DFT results

DFT (PBEsol) run on cubic WO3, +2% biaxial strain in the (110) plane, other dimensions held finished: strain energy E_s = 18.03 meV atom⁻¹, mean biaxial stress (tension positive) = 10.43 GPa
mBJ run on NaLiNb2O6 (R3), +3.6% biaxial strain in the (0001) plane finished: theoretical E_g (direct) = 3.727 eV